epsilon-iron monosilicide (4 GPa) was studied in GW (G0W0 from PBE) (remark: doubtful), where its calculated bandgap equals 0.2 eV. Experimentally, FeSi (B20, P213) at ambient pressure has a band gap of 0.06 eV (approximate value).

ZrSiC2 (space group P3m1) was studied in DFT (PBEsol) (remark: doubtful), where its hole conductivity effective mass (directional harmonic mean) equals 0.342 m_e.